## hydroxyl-terminated α-Al2O3(0001) (15.3 μ-OH/nm²), band of the symmetric Mo-Cl stretch of Cl bonded to Mo (mixed with the motion of the slab's own bonds; skeletal bend at Mo bonded to three Cl and two O; one mode per cell) at the reacting site after the step O-MoCl4* + H2O → O-MoCl3(OH)* + HCl (earlier: MoCl5 binds at O-H and loses Cl as HCl), A_cell = 1.4 nm²
rev-vdW-DF2 results
remark: the product may have lower forms
mean length of the stretching bonds: 2.345 Å

## a-SiO2 with 4.1 surface OH sites per nm², band of the O-H stretch of hydrogen-bonded OH bonded to Hf and Si (one mode per cell) at the reacting site before the step O-H* + O-HfI3* → (O)2HfI2* + HI (earlier: HfI4 binds at O-H and loses I as HI), A_cell = 1.5 nm²
r²SCAN+rVV10 results
remark: one small patch, and a learned potential made the glass
mean length of the stretching bonds: 0.981 Å
Cartesian force constant between the bond's two atoms (along the bond): 40.3 eV/Å²
hydrogen-bond length from H to O: 1.90 Å

## Si(100)-(2×1), with one H on each dimer atom, band of the C-C stretch of CH3 bonded to C (mixed with the C-C stretch of CH2 bonded to C and Si; one mode per cell) at the reacting site after the step Si-H* + Si(nPr)Cl3 → Si-Si(nPr)Cl2* + HCl, 1.2 nm² cell
rev-vdW-DF2 results
remark: the product may have lower forms
mean length of the stretching bonds: 1.529 Å

## β-Si3N4(0001) with 6.0 NH2 and 6.0 NH per nm², band of the symmetric N-C stretch of CH3 bonded to N (2 modes per cell) at the reacting site after the step N-H* + HfCp(NMe2)3 → N-Hf(C5H5)(NMe2)2* + HNMe2, 1.5 nm² cell
r²SCAN+rVV10 results
remark: the product may have lower forms
mean length of the stretching bonds: 1.452 Å
Cartesian force constant between the bond's two atoms (along the bond): 19.8 eV/Å²
share of the named motion in the band: 76 %

## a-InGaZnO4 with 6.9 surface OH sites per nm², band of the Ga-O stretch of OH bonded to Ga (one mode per cell) at the reacting site before the step O-H* + O-SiH2(NHtBu)* → (O)2SiH2* + tBuNH2 (earlier: SiH2(NHtBu)2 binds at O-H and loses NHtBu as tBuNH2), A_cell = 1.2 nm²
DFT-PBEsol results
remark: one small patch, and a learned potential made the glass
mean length of the stretching bonds: 1.828 Å

## Ru(0001) (clean), band of the C-H stretch of CH3 bonded to N (the 3rd highest in wavenumber of 4 such; 3 modes per cell) at the reacting site after the step Ti(NMe2)4 → Ti(NMe2)3* + NMe2*, A_cell = 1.0 nm²
rev-vdW-DF2 results
remark: the product may have lower forms
mean length of the stretching bonds: 1.116 Å

## hydroxylated hexagonal La2O3(0001) surface with 10.0 OH/nm², band of the Hf-O stretch of O bonded to Hf and three La (mixed with the skeletal bend at La bonded to eight O; one mode per cell) at the reacting site after the step O-HfCl3* + H2O → O-HfCl2(OH)* + HCl (earlier: HfCl4 binds at O-H and loses Cl as HCl), A_cell = 1.2 nm²
DFT-PBEsol results
remark: one of several forms of this termination; the product may have lower forms
mean length of the stretching bonds: 1.969 Å

## Al(111) (clean), band of the symmetric Ru-Al stretch of Al bonded to eight Al and Ru (mixed with the motion of the slab's own bonds; one mode per cell) at the reacting site after the step RuCp2 → Ru(C5H5)* + C5H5*, A_cell = 1.1 nm²
r²SCAN+rVV10 results
remark: the product may have lower forms
mean length of the stretching bonds: 2.368 Å
Cartesian force constant between the bond's two atoms (along the bond): 7.5 eV/Å²